First-principles data

Crystal  Symmetry  Method  Remark  Energy of mixing from CaZrO3 and CaZrS3 in the Pnma structure [meV/atom]
Ca₄Zr₄S₇O₅  P1  r2SCAN  doubtful: it includes the strain energy of another functional's geometry  119.7